{"formula": "fluorinated bixbyite Y2O3(111) surface (3.1 bridging F/nm²)", "xc": "PBEsol ΔSCF on r2SCAN+rVV10 geometries", "remark": "its lab check passed, but had no case like this; its calibration, in a metal, may not carry over", "vacuum-referenced Y 3d5/2 XPS binding energy of the interior component at a depth of roughly 4 Å (calibrated to a single measured peak) [eV]": 160.84}